Within r2SCAN, tetragonal YIrBN in P4/nmm is found to have a volume-normalised absorption cross-section of a small spherical particle in water over 400–700 nm of 17 μm²/μm³ and a volume-normalised absorption cross-section of a small spherical particle in water over 700–1350 nm of 7.4 μm²/μm³.

Within r2SCAN, orthorhombic BaNi₅Si₃ in Cmcm is found to have a volume-normalised absorption cross-section of a small spherical particle in water over 400–700 nm of 22 μm²/μm³ and a volume-normalised absorption cross-section of a small spherical particle in water over 700–1350 nm of 5.3 μm²/μm³.

Within r²SCAN+U, tetragonal BaAcMnO₄ in I4mm is found to have a volume-normalised absorption cross-section of a small spherical particle in water over 400–700 nm of 3.8 μm²/μm³ and a volume-normalised absorption cross-section of a small spherical particle in water over 700–1350 nm of 15 μm²/μm³.

Within r2SCAN, SrMgAu4Al2 in R-3m is found to have a volume-normalised absorption cross-section of a small spherical particle in water over 400–700 nm of 18 μm²/μm³ and a volume-normalised absorption cross-section of a small spherical particle in water over 700–1350 nm of 2.5 μm²/μm³.

PdAu3In3Sn3 in P3m1 was studied in r2SCAN, where its volume-normalised absorption cross-section of a small spherical particle in water over 400–700 nm equals 10 μm²/μm³ and its volume-normalised absorption cross-section of a small spherical particle in water over 700–1350 nm equals 2.9 μm²/μm³.

Within r2SCAN, monoclinic ZrAgAu₆ in C2/m is found to have a volume-normalised absorption cross-section of a small spherical particle in water over 400–700 nm of 13 μm²/μm³ and a volume-normalised absorption cross-section of a small spherical particle in water over 700–1350 nm of 5.4 μm²/μm³.

Within r2SCAN, LaCuSi2 in Cmcm is found to have a volume-normalised absorption cross-section of a small spherical particle in water over 400–700 nm of 14 μm²/μm³ and a volume-normalised absorption cross-section of a small spherical particle in water over 700–1350 nm of 5.4 μm²/μm³.

Within r2SCAN, SrCu6Ga6 in Immm is found to have a volume-normalised absorption cross-section of a small spherical particle in water over 400–700 nm of 13 μm²/μm³ and a volume-normalised absorption cross-section of a small spherical particle in water over 700–1350 nm of 3.4 μm²/μm³.

hexagonal Mg₆CuIn₂ in P6̄2m was studied in r2SCAN, where its volume-normalised absorption cross-section of a small spherical particle in water over 400–700 nm equals 8.0 μm²/μm³ and its volume-normalised absorption cross-section of a small spherical particle in water over 700–1350 nm equals 2.2 μm²/μm³.

orthorhombic LaYPd₃ in Cmcm was studied in r2SCAN, where its volume-normalised absorption cross-section of a small spherical particle in water over 400–700 nm equals 15 μm²/μm³ and its volume-normalised absorption cross-section of a small spherical particle in water over 700–1350 nm equals 7.7 μm²/μm³.

tetragonal Hf₈Pd₃In in P4/mmm was studied in r2SCAN, where its volume-normalised absorption cross-section of a small spherical particle in water over 400–700 nm equals 13 μm²/μm³ and its volume-normalised absorption cross-section of a small spherical particle in water over 700–1350 nm equals 4.7 μm²/μm³.

Within r2SCAN, NbRh2 in Pnma is found to have a volume-normalised absorption cross-section of a small spherical particle in water over 400–700 nm of 7.5 μm²/μm³ and a volume-normalised absorption cross-section of a small spherical particle in water over 700–1350 nm of 3.3 μm²/μm³.